Computed values

Task: estimate the r2SCAN ΔSCF on HSE06 geometries result for a Si atom (bonded to 4 Si at 2.33 to 2.34 Å; 2.6 Å from the defect's centre; 8.9 Å into the Si from the other interface) at interstitial H (charge -1; 9.0 Å into the Si from the interface) in a stack of SiO2 on Si(001) under 1.5% biaxial compression (remark: atoms' shifts narrowly missed their lab check; one small model of the interface; the frozen core made Si's shifts 12% too large in test molecules).
Answer: Si 2p binding energy shift with respect to the same atom without the defect -0.57 eV

Task: estimate the r2SCAN ΔSCF on HSE06 geometries result for a Si atom (bonded to 3 C at 1.84 to 1.87 Å and 1 O at 1.84 Å; 1.9 Å from the defect's centre; 2.3 Å into the 4H-SiC from the interface) at a C vacancy (charge +2; 2.2 Å into the 4H-SiC from the interface) in a stack of heterostructure of SiO2 on 4H-SiC with (11-20) substrate orientation (remark: atoms' shifts narrowly missed their lab check; one small model of the interface; atoms move off their sites; the frozen core made Si's shifts 12% too large in test molecules).
Answer: Si 2p XPS peak shift toward higher binding energy relative to the mean line inside defect-free 4H-SiC 1.81 eV

Task: estimate the r2SCAN ΔSCF on HSE06 geometries result for a Si atom (bonded to 1 F at 1.68 Å, 1 O at 1.69 Å, 2 Si at 2.47 to 2.61 Å and 1 Ge at 2.47 Å; bonded to the added F; 0.1 Å into the amorphous SiO2 from the Si0.75Ge0.25/SiO2 interface at the channel's upper face) at an O vacancy with added F (charge -1; 0.6 Å into the amorphous SiO2 from the Si0.75Ge0.25/SiO2 interface at the channel's upper face) in a stack of HfO2/SiO2 gate stack on Si0.75Ge0.25(001) biaxially strained to Si (remark: atoms' shifts narrowly missed their lab check; one small model of the interface; the alloy is an ordered stand-in; the frozen core made Si's shifts 12% too large in test molecules).
Answer: Si 2p binding energy shift with respect to the same atom without the defect -0.64 eV

Task: estimate the HSE06 ΔSCF result for a Si atom (bonded to 1 O at 1.61 Å, 2 N at 1.74 to 1.76 Å and 1 Cl at 2.04 Å; bonded to the added Cl; 1.8 Å into the amorphous Si4O5N2 from the interface) at a Si dangling bond (backed by two N and one O) with added Cl (charge 0; 2.3 Å into the amorphous Si4O5N2 from the interface) in a stack of Si4O5N2 on Si(001) (remark: atoms' shifts narrowly missed their lab check; one small model of the interface; the frozen core made Si's shifts 12% too large in test molecules; includes this model's interface dipole).
Answer: Si 2p core-level shift relative to the mean binding energy inside defect-free Si 3.44 eV

Task: estimate the HSE06 ΔSCF result for a Si atom (bonded to 4 O at 1.59 to 1.83 Å; 2.3 Å from the defect's centre; 2.2 Å into the amorphous SiO2 from the interface) at an O vacancy (charge +2; 3.1 Å into the amorphous SiO2 from the interface) in a stack of Al2O3 on SiO2 (both amorphous) (remark: atoms' shifts narrowly missed their lab check; one small model of the interface; atoms move off their sites; the frozen core made Si's shifts 12% too large in test molecules; not converged with the cell's size).
Answer: Si 2p XPS peak shift toward higher binding energy from the average position inside the amorphous SiO2 before the defect is introduced 1.94 eV

Task: estimate the r2SCAN ΔSCF on HSE06 geometries result for a Si atom (bonded to 3 Si at 2.35 to 2.42 Å; 2.1 Å from the defect's centre; 2.0 Å into the Si from the interface) at a Si vacancy (charge -2; 3.4 Å into the Si from the interface) in a stack of pseudomorphic Si0.5Ge0.5 on Si(001) (remark: atoms' shifts narrowly missed their lab check; one small model of the interface; the frozen core made Si's shifts 12% too large in test molecules; includes this model's interface dipole).
Answer: Si 2p core-level shift relative to the mean binding energy inside defect-free Si0.5Ge0.5 -0.91 eV

Q: What does r2SCAN ΔSCF on HSE06 geometries give for a Si atom (bonded to 2 Si at 2.34 to 2.38 Å and 1 Ge at 2.40 Å; 0.0 Å from the defect's centre; 0.3 Å into the Si0.75Ge0.25 from the interface) at a Si dangling bond (backed by two Si and one Ge) (charge -1; 0.3 Å into the Si0.75Ge0.25 from the interface) in a stack of nitrided SiO2 on Si0.75Ge0.25(110) strained to Si (remark: atoms' shifts narrowly missed their lab check; one small model of the interface; the frozen core made Si's shifts 12% too large in test molecules)?
A: The Si 2p core-level shift relative to the mean binding energy inside defect-free Si0.75Ge0.25 is -1.45 eV.

Q: What does r2SCAN ΔSCF on HSE06 geometries give for a Si atom (bonded to 1 O at 1.65 Å and 3 N at 1.72 to 1.76 Å; 3.0 Å from the defect's centre; 1.8 Å into the amorphous Si3N4 from the interface) at an N dangling bond (backed by two Si) with Se in place of the N (charge 0; 4.2 Å into the amorphous Si3N4 from the interface) in a stack of SiO2 on Si3N4 (remark: atoms' shifts narrowly missed their lab check; one small model of the interface; the frozen core made Si's shifts 12% too large in test molecules)?
A: The Si 2p binding energy shift with respect to the same atom without the defect is 0.02 eV.